Computed values

With r2SCAN on r2SCAN+rVV10 geometries, we obtain for an F atom (bonded to Hf of the surface) of intact adsorbed ClF3 on a-HfO₂ with F coverage of 6.7 nm⁻² (surface coverage 0.84 nm⁻²) (remark: one small patch, and a learned potential made the glass; the surface is metastable, as it has a lower form; partly dissociated, with a bond stretched by over 18%; at best metastable, as a reacted form is lower) a ground-state partial charge on F from Bader analysis of -0.65 e, a Bader charge on F in the core-hole state, including the charge of the hole of 0.00 e and a Bader electrons gained by the adsorbate upon core-hole creation (overestimates the charge transfer) of 0.23. Calculations on interstitial F in MoC [P-6m2] (most stable site, F next to 3 Mo and 6 C) with r²SCAN yield a net Bader charge of fluorine of -0.70 e and a V_Bader(F) of 6.3 Å3. Calculations on one F atom captured by the Zr monovacancy in ZrC [Fm-3m] (F with 5 Zr and 2 C neighbors, host C shifted to off-lattice positions) with r²SCAN yield a net Bader charge of fluorine of -0.87 e and a V_Bader(F) of 11.1 Å3. Calculations on one additional F atom incorporated in an amorphous Hf₄₁Si₁₁N₄₈ matrix (in one cell, at the highest saddle of the easiest endless path, with nearby atoms Hf 2.04, Hf 2.20, Hf 2.27, N 2.31 Å away) with r²SCAN (remark: a learned potential made the glass) yield a QTAIM charge on F of -0.82 e, an approximate partial volume of F of 8.1 Å3 and a maximum host-atom displacement d_max (found for silicon) of 0.41 angstrom. Calculations on an F atom (in C4F5; bonded to C; F-C 1.31 Å; one of 2 alike) of reacted hexafluorobutadiene (split into C4F5 (on Mg and O) and F (on Mg)) on clean MgO(100) (surface coverage 0.71 nm⁻²) with r2SCAN on r2SCAN+rVV10 geometries (remark: other products may be lower) yield a ground-state partial charge on F from Bader analysis of -0.65 e, a Bader charge on F in the core-hole state, including the charge of the hole of 0.07 e and a Bader electrons gained by the adsorbate upon core-hole creation (overestimates the charge transfer) of 0.15. With r2SCAN on r2SCAN+rVV10 geometries, we obtain for an F atom (bonded to C, and to Ti of the surface) of intact adsorbed octafluorocyclobutane on TiSi₂(001) (Strukturbericht C54, clean surface) (surface coverage 0.64 nm⁻²) (remark: the thin slab distorts; the surface is metastable, as it has a lower form; at best metastable, as a reacted form is lower) a ground-state partial charge on F from Bader analysis of -0.69 e, a Bader charge on F in the core-hole state, including the charge of the hole of -0.03 e and a Bader electrons gained by the adsorbate upon core-hole creation (overestimates the charge transfer) of 0.68. With r2SCAN on r2SCAN+rVV10 geometries, we obtain for an F atom (bonded to 2 Mo of the surface) of reacted ClF3 (split into Cl (on Mo) and 3 × F (on Mo)) on Mo(110), with half a layer of O in threefold hollows (2×1) (coverage 0.89 per nm²) (remark: other products may be lower) a ground-state partial charge on F from Bader analysis of -0.69 e, a Bader charge on F in the core-hole state, including the charge of the hole of -0.04 e and a Bader electrons gained by the adsorbate upon core-hole creation (overestimates the charge transfer) of 0.41. Calculations on an F atom (in F4W; bonded to W; F-W 1.93 Å; one of 2 alike) of the adsorbed product of the step WF5* → WF4* + F* (earlier: WF6 dissociates at its bond to F) on bare Ge(100) p(2×2) surface with tilted dimers (surface coverage 0.78 nm⁻²) with r2SCAN on r2SCAN+rVV10 geometries (remark: the product may have lower forms; less sure, as electrons probably drifted into a level that the hole pulls down) yield a Bader charge on F in the core-hole state, including the charge of the hole of -0.02 e and a Bader electrons gained by the adsorbate upon core-hole creation (overestimates the charge transfer) of 0.47. With r2SCAN on r2SCAN+rVV10 geometries, we obtain for an F atom (bonded to Ta of the surface) of reacted CF3 (split into CF2 (on Ta) and F (on Ta)) on bare cubic TaN(100), distorted (coverage 0.65 per nm²) (remark: the thin slab distorts; the surface is metastable, as it has a lower form; other products may be lower) a ground-state partial charge on F from Bader analysis of -0.69 e, a Bader charge on F in the core-hole state, including the charge of the hole of 0.00 e and a Bader electrons gained by the adsorbate upon core-hole creation (overestimates the charge transfer) of 0.33. With r2SCAN on r2SCAN+rVV10 geometries, we obtain for an F atom (bonded to 2 Cu of the surface; F-surface Cu 2.01 Å) of reacted SF6 (split into F3S (with no bond to the surface) and 3 × F (on Cu)) on pristine Cu(100) (surface coverage 0.99 nm⁻²) (remark: other products may be lower) a ground-state partial charge on F from Bader analysis of -0.73 e, a Bader charge on F in the core-hole state, including the charge of the hole of -0.07 e and a Bader electrons gained by the adsorbate upon core-hole creation (overestimates the charge transfer) of 0.38. With r2SCAN on r2SCAN+rVV10 geometries, we obtain for an F atom (bonded to 2 Al of the surface) of reacted CF2 (split into C (on Al and N) and 2 × F (on Al)) on F/AlN(0001) at θ = 0.75 F per surface Al (surface coverage 1.00 nm⁻²) (remark: the slab has an unscreened polarization field; other products may be lower) a ground-state partial charge on F from Bader analysis of -0.93 e, a Bader charge on F in the core-hole state, including the charge of the hole of -0.11 e and a Bader electrons gained by the adsorbate upon core-hole creation (overestimates the charge transfer) of 0.17.